DFT results

alpha-quartz SiO2 in P3221, As on Si's site next to As on Si's site, charge +1, spin 1/2, about C1 symmetry | HSE (remark: this charge is never the stable one) | sum of As atomic spin populations: 0.38 electrons | sum of O atomic spin populations: 0.61 electrons | sum of Si atomic spin populations: 0.01 electrons
diamond cubic Si in Fd-3m, As on Si's site next to interstitial F, charge +1, spin 1/2, about Cs symmetry | r2SCAN on HSE06 geometries (remark: this charge is never the stable one; probably depends on the cell's size) | sum of As atomic spin populations: 0.04 electrons | sum of F atomic spin populations: 0.02 electrons | sum of Si atomic spin populations: 0.93 electrons